Simulation summary

Within r2SCAN meta-GGA, the (100) HgK2GeTe4 surface (I-42m) is found to have an IP of 5.40 eV.
Within r²SCAN+rVV10, the (001) Sn5Te4Se surface (I4/m) is found to have an IP of 4.43 eV.
The (001) surface of ZrTiO4 (zirconium titanate) (I4_1/a) was studied in r²SCAN+rVV10, where its IP equals 7.73 eV.
the (100) AlLaLi2Se4 surface (I-42m) was studied in r2SCAN meta-GGA, where its IP equals 6.68 eV.
the (0001) BeK4Sb2 surface (R-3m) was studied in r²SCAN+rVV10, where its IP equals 2.70 eV.
Within r2SCAN meta-GGA, the (100) surface of ZnMoO4 (zinc molybdate) (I-4) is found to have an IP of 8.40 eV.
Within r2SCAN meta-GGA, the (102) tetragonal cuprous sulfide surface is found to have an IP of 4.58 eV.
The (110) surface of AlN (F-43m) was studied in r2SCAN meta-GGA, where its IP equals 5.81 eV. Experimentally, AlN (P63mc) has an ionisation energy of 9.5 eV (air-exposed epitaxial film, unchanged after sputter and anneal, synchrotron ARUPS).
the (10-14) ZrMgN2 surface (R-3m) was studied in r2SCAN meta-GGA, where its IP equals 4.19 eV.
Within r2SCAN meta-GGA, the (010) BeSiP2 surface (Pna2_1) is found to have an IP of 5.82 eV.
Within r²SCAN+rVV10, the (130) Bi2Pb12Se15 surface (I4/m) is found to have an IP of 4.72 eV.
the (101) tetragonal platinum monosulfide surface was studied in r2SCAN meta-GGA, where its IP equals 5.68 eV.
Within r²SCAN+rVV10, the (100) TiOS surface (I4/m) is found to have an IP of 6.03 eV.
Within r2SCAN meta-GGA, the (021) LiAlC2N4 surface (Pbcn) is found to have an IP of 6.44 eV.
Within r2SCAN meta-GGA, the (11-1) surface of AuPO4 (gold(III) phosphate) (C2/c) is found to have an IP of 7.94 eV.
the (110) BPH6 surface (Pmn2_1) was studied in r²SCAN+rVV10, where its IP equals 7.45 eV.
Within r2SCAN meta-GGA, the (210) surface of Y2GeO5 (yttrium oxyorthogermanate) (Pnma) is found to have an IP of 6.61 eV.
the (001) ScSbTe2I2 surface (C2/m) was studied in r²SCAN+D4, where its IP equals 5.59 eV.
The (100) surface of Li2SiO3 (lithium metasilicate) (Cmc2_1) was studied in r2SCAN meta-GGA, where its IP equals 6.17 eV.
Within r2SCAN meta-GGA, the (101) Ag2Mg2YBaLiSb4 surface (P2_1/m) is found to have an IP of 3.57 eV.
the (001) Pt2MgBaO6 surface (C2/m) was studied in r2SCAN meta-GGA, where its IP equals 2.37 eV.
the (110) FeRbCs2F6 surface (Fm-3m) was studied in r²SCAN+U, where its IP equals 6.44 eV.
The (31-2) surface of NaCa2Y2AsS4 (C2/m) was studied in r²SCAN+rVV10, where its IP equals 4.20 eV.
Within r2SCAN meta-GGA, the (100) surface of CaV4O11 (C2/m) is found to have an IP of 8.86 eV.
Within r2SCAN meta-GGA, the (010) surface of Na2BeF4 (sodium fluoroberyllate) (Ama2) is found to have an IP of 8.50 eV.
the (010) InCs3SbAs surface (Ima2) was studied in r²SCAN+rVV10, where its IP equals 2.22 eV.
Within r2SCAN meta-GGA, the (100) Nb2BaRa2O8 surface (C2/c) is found to have an IP of 4.55 eV.
The (110) surface of HgGa2GeP4 (Pmn21) was studied in r2SCAN meta-GGA, where its IP equals 5.36 eV.
the (100) zircon-type yttrium arsenate surface (I4_1/amd) was studied in r2SCAN meta-GGA, where its IP equals 7.78 eV.
Within r²SCAN+rVV10, the (001) VTiSrTl5S8 surface (P2_12_12) is found to have an IP of 6.23 eV.
The (100) surface of K2NbSbO6 (Fm-3m) was studied in r2SCAN meta-GGA, where its IP equals 4.75 eV.
Within r2SCAN meta-GGA, the (0001) surface of TmSiO (R-3m) (remark: 4f levels left out) is found to have an IP of 3.32 eV.